First-principles data

With r²SCAN, we obtain for Y4Sc3 (I4/mmm) a magnetisation of 0.036 T and a spin polarisation at Fermi level of 22 %.

Calculations on MnV5I12 (C2/m) with r2SCAN+U+rVV10 yield a magnetisation of 0.39 T.

With r²SCAN, we obtain for MgZr5Co6 (Immm) a magnetisation of 0.27 T and a spin polarisation at Fermi level of 60 %.

With r²SCAN, we obtain for Y3IrSi2 (Pnma) a magnetisation of 0.048 T and a spin polarisation at Fermi level of 33 %.

Calculations on V13Fe3 (Amm2) with r²SCAN yield a magnetisation of 0.057 T and a spin polarisation at Fermi level of -29 %.

Calculations on BaPuCl6 (R-3) with r2SCAN+rVV10 yield a magnetisation of 0.18 T.

With r²SCAN, we obtain for SnRuIrO6 (P42nm) a magnetisation of 0.12 T.

With r²SCAN, we obtain for Ag3CuF7 (Cm) a magnetisation of 0.24 T and a spin polarisation at Fermi level of -100 %.

With r²SCAN, we obtain for GdGeSbO6 (P312) a magnetisation of 0.73 T.

With r2SCAN+U+rVV10, we obtain for Ti3SeBr7 (P3) a magnetisation of 0.12 T.

With r²SCAN, we obtain for Ni5Pt4 (I4/mmm) a magnetisation of 0.59 T and a spin polarisation at Fermi level of -75 %.

Calculations on Ca2AgF6 (P-1) with r²SCAN yield a magnetisation of 0.095 T.

With r²SCAN, we obtain for Mg2Ni2RuZn5 (P4/mbm) a magnetisation of 0.099 T and a spin polarisation at Fermi level of 9 %.

Calculations on Sc2HfZn6 (P6/mmm) with r²SCAN yield a magnetisation of 0.060 T and a spin polarisation at Fermi level of -2 %.

With r²SCAN, we obtain for CaCuMg14O16 (P4/mmm) a magnetisation of 0.038 T.

With r²SCAN, we obtain for Y2MnAl3 (P63/mmc) a magnetisation of 0.35 T and a spin polarisation at Fermi level of 16 %.

With r²SCAN, we obtain for V2CrCo (P4/mmm) a magnetisation of 0.26 T and a spin polarisation at Fermi level of 80 %.

With r²SCAN, we obtain for Sc4Co2Ga5 (P2/m) a magnetisation of 0.069 T and a spin polarisation at Fermi level of -17 %.

With r²SCAN, we obtain for Rb2AgCl2F2 (I4/mmm) a magnetisation of 0.071 T and a spin polarisation at Fermi level of -76 %.

With r²SCAN, we obtain for MnNi9In2 (P4/mmm) a magnetisation of 0.59 T and a spin polarisation at Fermi level of -34 %.

With r2SCAN+rVV10, we obtain for C10H13CuN3O7 (P-1) a magnetisation of 0.038 T.

With r²SCAN, we obtain for BaFeSi3 (I4mm) a magnetisation of 0.24 T and a spin polarisation at Fermi level of -36 %.

With r²SCAN, we obtain for HfNb3Cr8 (P3m1) a magnetisation of 0.006 T and a spin polarisation at Fermi level of 0.0 %.

Calculations on tetragonal bilayer Ruddlesden–Popper La3Ni2O7 with r2SCAN+U yield a magnetisation of 0.23 T and a spin polarisation at Fermi level of 100 %.

With r²SCAN, we obtain for Mn2Co2Ir2AlSi (P-4m2) a magnetisation of 1.05 T and a spin polarisation at Fermi level of 79 %.

With r²SCAN, we obtain for Cs2U3PuO12 (R-3m) a magnetisation of 0.13 T.

Calculations on Cu3Co4O12 (Im-3) with r2SCAN+U yield a magnetisation of 0.20 T and a spin polarisation at Fermi level of -100 %.

With r²SCAN, we obtain for Sr2Ca6Au (Fm-3m) a magnetisation of 0.017 T and a spin polarisation at Fermi level of -27 %.

Calculations on Sc6CoAl2 (P-62m) with r²SCAN yield a magnetisation of 0.17 T and a spin polarisation at Fermi level of 71 %.

With r²SCAN, we obtain for MnFe3 (P63/mmc) a magnetisation of 0.73 T and a spin polarisation at Fermi level of -61 %.

With r2SCAN+rVV10, we obtain for Cs2KPuBr6 (Fm-3m) a magnetisation of 0.14 T.

Calculations on Yb4Si2O7S3 (I41/amd) with r²SCAN yield a magnetisation of 0.20 T and a spin polarisation at Fermi level of -100 %.